First-principles data

Within PBEsol, Na₂Li₂IrO₄ (sodium lithium iridium oxide) (space group C2/m, No. 12) (remark: without LO-TO splitting) is found to have a highest phonon wavenumber at q = 0 (without LO–TO splitting) of 589 cm^-1.
Within PBEsol, Ta3MoAs3P (space group Cm) (remark: without LO-TO splitting) is found to have a highest phonon wavenumber at q = 0 (without LO–TO splitting) of 388 cm^-1.
Within PET-OMat-S (machine-learned potential), the Y-Ru-Zn compound Y₃Ru₂Zn (space group P4/mmm, No. 123) (remark: without LO-TO splitting) is found to have a highest phonon wavenumber at q = 0 (without LO–TO splitting) of 194 cm^-1.
In₅N₄P (space group R3m, No. 160) was studied in PET-OMAD-S (machine-learned potential) (remark: without LO-TO splitting), where its highest phonon wavenumber at q = 0 (without LO–TO splitting) equals 562 cm^-1.
Within PBEsol, the Ta-Rh compound Ta₈Rh (space group I4/mmm, No. 139) (remark: without LO-TO splitting) is found to have a highest phonon wavenumber at q = 0 (without LO–TO splitting) of 173 cm^-1.
Au₂Rb₂SeTe (space group Amm2, No. 38) was studied in PET-MAD-S 1.6 (machine-learned potential) (remark: without LO-TO splitting), where its highest phonon wavenumber at q = 0 (without LO–TO splitting) equals 215 cm^-1.
Within PET-OMAD-S (machine-learned potential), Sn2GeSe3 (space group P3m1) (remark: without LO-TO splitting) is found to have a highest phonon wavenumber at q = 0 (without LO–TO splitting) of 165 cm^-1.
Within PET-OMAD-S (machine-learned potential), SrAuCuSi₂ (strontium gold copper silicide) (space group I4̄m2, No. 119) (remark: without LO-TO splitting) is found to have a highest phonon wavenumber at q = 0 (without LO–TO splitting) of 371 cm^-1.
Within SevenNet-0 (machine-learned potential), CaCu₂As₂ (calcium copper arsenide) (space group P4/nmm, No. 129) (remark: without LO-TO splitting) is found to have a highest phonon wavenumber at q = 0 (without LO–TO splitting) of 232 cm^-1.
MgHg₂Zn₂Te₅ (magnesium mercury zinc telluride) (space group I4̄m2, No. 119) was studied in PET-OMat-S (machine-learned potential) (remark: without LO-TO splitting), where its highest phonon wavenumber at q = 0 (without LO–TO splitting) equals 267 cm^-1.
Ca2MgIn6 (space group P-3m1) was studied in PBEsol (remark: without LO-TO splitting), where its highest phonon wavenumber at q = 0 (without LO–TO splitting) equals 287 cm^-1.
Within SevenNet-l3i5 (machine-learned potential), CsNaHgF₆ (cesium sodium mercury fluoride) (space group P312, No. 149) (remark: without LO-TO splitting) is found to have a highest phonon wavenumber at q = 0 (without LO–TO splitting) of 477 cm^-1.
Within MACE-MPA-0 (machine-learned potential), the Ni-Cu-Al compound Ni₄CuAl₅ (space group P4/mmm, No. 123) (remark: without LO-TO splitting) is found to have a highest phonon wavenumber at q = 0 (without LO–TO splitting) of 340 cm^-1.
Ru2NiGeSi2 (space group P4/mmm) was studied in PBEsol (remark: without LO-TO splitting), where its highest phonon wavenumber at q = 0 (without LO–TO splitting) equals 416 cm^-1.
Within SevenNet-0 (machine-learned potential), NbWPd2Si2 (space group P21/m) (remark: without LO-TO splitting) is found to have a highest phonon wavenumber at q = 0 (without LO–TO splitting) of 340 cm^-1.
LaIrAl (space group Pnma) was studied in PBEsol (remark: without LO-TO splitting), where its highest phonon wavenumber at q = 0 (without LO–TO splitting) equals 287 cm^-1.